According to DFT-r2SCAN, La3Rh2IrSn3 (P-62m) has an interband ε2 (3 eV) of 15 and an interband ε2 (5 eV) of 12.
At the DFT-r2SCAN level, Zr2Ti3Ru (R-3m) shows an interband ε2 (0.5 eV) of 115, an interband ε2 (0.75 eV) of 68, an interband ε2 (1 eV) of 38, an interband ε2 (1.25 eV) of 32, an interband ε2 (1.5 eV) of 31 and an interband ε2 (2 eV) of 27.
According to DFT-r2SCAN, BaRh6As4 (P-6m2) has an interband ε2 (0.5 eV) of 53, an interband ε2 (0.75 eV) of 28, an interband ε2 (1 eV) of 22, an interband ε2 (1.25 eV) of 19, an interband ε2 (1.5 eV) of 27 and an interband ε2 (2 eV) of 22.
According to DFT-r2SCAN, SrAg3Cd2 (P6/mmm) has an interband ε2 (0.5 eV) of 36, an interband ε2 (0.75 eV) of 51, an interband ε2 (1 eV) of 36, an interband ε2 (1.25 eV) of 24, an interband ε2 (1.5 eV) of 12 and an interband ε2 (2 eV) of 6.0.
At the DFT-r2SCAN level, La4AuAl12 (Im-3m) shows an interband ε2 (0.5 eV) of 72, an interband ε2 (0.75 eV) of 44, an interband ε2 (1 eV) of 46, an interband ε2 (1.25 eV) of 38, an interband ε2 (1.5 eV) of 33 and an interband ε2 (2 eV) of 29.
At the DFT-r2SCAN level, La2MgPd4As3 (P-4m2) shows an interband ε2 (0.5 eV) of 52, an interband ε2 (0.75 eV) of 38, an interband ε2 (1 eV) of 23, an interband ε2 (1.25 eV) of 15, an interband ε2 (1.5 eV) of 15 and an interband ε2 (2 eV) of 14.
At the DFT-r2SCAN level, YPdCuZn (R3m) shows an interband ε2 (3 eV) of 8.6 and an interband ε2 (5 eV) of 5.8.
According to r²SCAN+rVV10, BaPdBr5 (C2/c) has an interband ε2 (3 eV) of 3.2 and an interband ε2 (5 eV) of 0.54.
According to r²SCAN+rVV10, Sr2Eu2P2O (I4/mmm) has an interband ε2 (3 eV) of 7.3 and an interband ε2 (5 eV) of 6.1.
At the DFT-r2SCAN level, AcAgHg (P-6m2) shows an interband ε2 (0.5 eV) of 64, an interband ε2 (0.75 eV) of 61, an interband ε2 (1 eV) of 40, an interband ε2 (1.25 eV) of 28, an interband ε2 (1.5 eV) of 23 and an interband ε2 (2 eV) of 12.
At the DFT-r2SCAN level, SrRh (Cmcm) shows an interband ε2 (3 eV) of 9.6 and an interband ε2 (5 eV) of 4.7.
At the DFT-r2SCAN level, Pd2ZrAl (R-3m) shows an interband ε2 (3 eV) of 9.8 and an interband ε2 (5 eV) of 12.
According to DFT-r2SCAN, YPdCuSn2 (I-4m2) has an interband ε2 (0.5 eV) of 20, an interband ε2 (0.75 eV) of 24, an interband ε2 (1 eV) of 23, an interband ε2 (1.25 eV) of 14, an interband ε2 (1.5 eV) of 15 and an interband ε2 (2 eV) of 12.
At the DFT-r2SCAN level, CaSc5Ga6 (C2/m) shows an interband ε2 (3 eV) of 15 and an interband ε2 (5 eV) of 8.7.
At the DFT-r2SCAN level, Ca2Ga2Al5 (P4/mmm) shows an interband ε2 (3 eV) of 16 and an interband ε2 (5 eV) of 5.0.
According to DFT-r2SCAN, Zr2AlAs (Amm2) has an interband ε2 (0.5 eV) of 72, an interband ε2 (0.75 eV) of 46, an interband ε2 (1 eV) of 35, an interband ε2 (1.25 eV) of 25, an interband ε2 (1.5 eV) of 22 and an interband ε2 (2 eV) of 16.
According to r²SCAN+rVV10, CsHgTe2 (Cccm) has an interband ε2 (3 eV) of 6.0 and an interband ε2 (5 eV) of 5.1.
According to DFT-r2SCAN, MgRhIn5 (P4/mmm) has an interband ε2 (0.5 eV) of 50, an interband ε2 (0.75 eV) of 57, an interband ε2 (1 eV) of 67, an interband ε2 (1.25 eV) of 54, an interband ε2 (1.5 eV) of 44 and an interband ε2 (2 eV) of 23.
According to DFT-r2SCAN, Zn5Ga6 (C2/m) has an interband ε2 (3 eV) of 14 and an interband ε2 (5 eV) of 2.5.
At the DFT-r2SCAN level, Ag4ZnIn7 (P-3m1) shows an interband ε2 (3 eV) of 7.3 and an interband ε2 (5 eV) of 1.8.
At the DFT-r2SCAN level, Sc2PdGa8 (P4/mmm) shows an interband ε2 (0.5 eV) of 47, an interband ε2 (0.75 eV) of 40, an interband ε2 (1 eV) of 40, an interband ε2 (1.25 eV) of 37, an interband ε2 (1.5 eV) of 32 and an interband ε2 (2 eV) of 32.
At the DFT-r2SCAN level, WCo5 (P-62m) shows an interband ε2 (3 eV) of 27 and an interband ε2 (5 eV) of 8.8.
According to DFT-r2SCAN, BaPd2InSn (P4/nmm) has an interband ε2 (3 eV) of 6.3 and an interband ε2 (5 eV) of 5.5.
At the DFT-r2SCAN level, LaCr2Al20 (Fd-3m) shows an interband ε2 (0.5 eV) of 168, an interband ε2 (0.75 eV) of 135, an interband ε2 (1 eV) of 94, an interband ε2 (1.25 eV) of 58, an interband ε2 (1.5 eV) of 43 and an interband ε2 (2 eV) of 29.